Calculated properties

PbZn2N2 (space group P2/m, monoclinic)
functional: r2SCAN meta-GGA
D(E) averaged from about 0.2 eV below to about 0.2 eV above EF: 0.175 states/eV per atom

HfWO4 (space group P4/mmm)
functional: PBE+rVV10L
D(E) averaged from about 0.2 eV below to about 0.2 eV above EF: 0.742 states/eV per atom